compound, symmetry, system, method, remark, result
La3PdSn3Ge2, #157, "neutral Pd antisite on the Ge site, vs. pure elements, 27 atoms/cell", LDA, doubtful: it includes the strain energy of another functional's geometry, E_f -0.42 eV
Rh5Si3(010) surface, #55, film 5.1 angstroms in thickness, PBEsol, -, electronic DOS in a window of about ±0.2 eV centered on the Fermi energy 0.684 states/eV per atom
Sc2SiGeO7, #74, -, r2SCAN, -, hole eff. mass (directional harmonic avg.) 1.619 mₑ
CaIr4Si2, #136, "neutral Ir antisite on the Ca site, 28-atom supercell", PBEsol, -, electronic DOS in a window of about ±0.4 eV centered on the Fermi energy 0.714 states/eV per atom